Task: estimate the BLYP result for a sheet of HfZrSn2N4Cl4.
Answer: mixing energy relative to isostructural ZrSnN₂Cl₂ and HfSnN₂Cl₂ sheets 0.252 meV atom⁻¹